Simulation summary

According to HSE06 hybrid DFT, a nitrogen-on-indium antisite in InGaN2 (I-42d, No. 122) has a (2+/+) CTL above the VBM of 0.54 eV and a (2+/+) CTL below the CBM of 0.95 eV.

According to r2SCAN+rVV10, a substitutionally disordered alloy of Zn0.25Cd0.75S (P63mc, No. 186) has an atomic volume of 23.5 Å3/atom.

According to HSE06 hybrid DFT, a carbon dopant on an aluminum site paired with a nitrogen dopant on an oxygen site in alpha-alumina (remark: C_Al–N_O(-4) has rearranged away from the named sites; C_Al–N_O(-4) may not be converged; the host may rearrange around C_Al–N_O(-4); the host may rearrange around C_Al(-3)) has an E_bind for C_Al′′′ + N_O′ → (C_Al-N_O)′′′′ (isolated defects minus complex) of -0.43 eV.

According to r2SCAN with HSE06 band edges, a phosphorus dopant on a nitrogen site in α-strontium cyanamide (site 4c at 0.42 0.25 0.32) (remark: further charges may be stable) has a (+/0) CTL above the VBM of 1.01 eV and a (+/0) CTL below the CBM of 3.82 eV.

According to r2SCAN meta-GGA, a random alloy of Y0.733Sr0.267Si (Cmcm) has a formation energy from the elements of -0.74 eV/atom.

According to r2SCAN+rVV10 with HSE06 band edges, an antimony dopant on a tellurium site in CsAg5Te3 (P42/mnm, No. 136) (site 8i at 0.18 0.61 0, in the growth that favours it most) has a formation energy E_f of the defect with charge 0 for a Fermi level at the top of the valence band of 0.81 eV and a formation energy E_f of the defect with charge -1 for a Fermi level at the top of the valence band of 0.83 eV.

At the r2SCAN meta-GGA level, a germanium dopant on a zirconium site in monoclinic zirconia (P21/c, No. 14) shows a (+/0) CTL above the VBM of 0.04 eV and a (0/2-) CTL above the VBM of 3.04 eV.

According to r2SCAN meta-GGA, a substitutionally disordered alloy of Bi0.367In0.633N (P63mc, No. 186) (remark: The cell didn't keep the structure that is given, since its atoms moved up to 1.6 Å from their sites, so its values are those of a distorted form) has a mixing enthalpy ΔH_mix of 58.2 meV/atom, an alloy interaction parameter of 0.501 eV per shared site, a mass density of 7.88 g/cc and a relative volume of mixing ΔV_mix/V_Vegard of -0.4 %.

According to r2SCAN meta-GGA, 2-manganese tetraphosphide (010) (P-1, No. 2) (top layer P, then P and Mn, from the bulk band edges) has an electron affinity of 4.78 eV.

At the r2SCAN meta-GGA level, Ta4NiP (100) (P4/mcc, No. 124) (top layer P, then Ta and, on the other side, top layer Ta, then Ta and Ni) shows a surface energy γ̄ (mean of top and bottom surfaces) of 2.78 J/m2 and a mean tensile surface stress averaged over in-plane directions of 3.0 N/m.

According to r2SCAN meta-GGA, Mn3B4 (011) (Immm, No. 71) (top layer Mn, then B and, on the other side, top layer Mn, then Mn and B) has a surface energy γ̄ (mean of top and bottom surfaces) of 2.84 J/m2 and a mean tensile surface stress averaged over in-plane directions of 0.2 N/m.

According to r2SCAN meta-GGA, the neutral oxygen vacancy in Bi12SnO20 (I23, No. 197) (site 8c at 0.39 0.39 0.39, O-rich) has an unrelaxed formation energy E_f of 3.39 eV and a change in total magnetization of 0.0 μ_B.

According to r2SCAN with HSE06 band edges, Li on Zn's site in chalcopyrite ZnGeP2 (I-42d) has a (0/-) CTL above the VBM of 0.03 eV and a (0/-) CTL below the CBM of 1.86 eV.

According to HSE06 hybrid DFT, cuprous chromite (01-15) (R-3m, No. 166) (top layer half a plane of Cu, then CrO2, from the bulk band edges) has an electron affinity of 2.08 eV.

At the HSE06 hybrid DFT level, an indium dopant on a tin site paired with an yttrium dopant on a tin site in α-tin monoxide (P4/nmm, No. 129) shows an E_bind for Fermi energy at the valence band edge (isolated defects minus complex) of 0.42 eV, an E_bind for Fermi energy at mid-gap (isolated defects minus complex) of 0.42 eV, an E_bind for Fermi energy at the conduction band edge (isolated defects minus complex) of 0.42 eV and an E_bind for neutral defects (isolated defects minus complex) of 1.03 eV.

At the r2SCAN meta-GGA level, the (112) surface of LaNbO4 (I41/a) (ending in O over 2 O) shows a vertical relaxation of surface oxygen (negative towards the centre of the slab) of -0.16 Å.

At the r2SCAN meta-GGA level, electron self-trapping in ZnPtF6 (R-3, No. 148) shows a polaron self-trapping energy of 1.02 eV, a level depth from the CBM (E_CBM − E) of 2.30 eV, a structural distortion energy ΔE_dist of 1.28 eV and a hopping activation energy Ea of 0.50 eV.

According to HSE06 hybrid DFT, K2NiF4-type La2NiO4 (101) (top layer O, then La, from the bulk band edges) has a VBM depth below vacuum of 4.20 eV.

At the r2SCAN+rVV10 with HSE06 band edges level, a vanadium dopant on an aluminum site in AgAlSiSe4 (I-4, No. 82) shows an unpaired-electron count n_unp at a net charge of +1 of 1, an unpaired-electron count n_unp at a net charge of 0 of 2 and an unpaired-electron count n_unp at a net charge of -1 of 3.

According to HSE06 hybrid DFT, N on Si's site next to interstitial F in diamond cubic Si (Fd-3m) has a total magnetic moment in charge state 0 of 0 μ_B.

At the HSE06 hybrid DFT level, interstitial hydrogen in post-aragonite barium carbonate shows a (+/-) CTL above the VBM of 3.52 eV and a (+/-) CTL below the CBM of 2.96 eV.

According to r2SCAN with HSE06 band edges, an oxygen dopant on a nitrogen site in CaMg3SiN4 (I41/a, No. 88) (site 16f at 0.09 0.42 0.18) has a (+/0) CTL above the VBM of 3.37 eV, a (+/0) CTL below the CBM of 0.34 eV, a (0/-) CTL above the VBM of 3.62 eV and a (0/-) CTL below the CBM of 0.08 eV.

At the HSE06 hybrid DFT level, F on O's site in cubic BaZrO3 (Pm-3m) (remark: further charges may be stable) shows a (+/0) CTL above the VBM of 4.69 eV and a (+/0) CTL below the CBM of 0.00 eV.

At the r2SCAN meta-GGA level, Hf2Co3Si4 (110) (Pbcn, No. 60) (top layer Hf, then Si) shows an E_vac − EF of 4.50 eV.